Computed values

## aluminum-doped Hf$_{0.5}$Zr$_{0.5}$O$_2$ in the polar Pca2_1 phase, Al on 6.25% of cation sites with compensating V_O on 1.56% of O sites, (001) film, -3% biaxial strain, one Hf$_{15}$Zr$_{15}$Al$_2$O$_{63}$ SQS
HSE06 on r2SCAN+rVV10 geometries results
remark: not checked against measurements
calculated band gap (counting any defect levels): 5.30 eV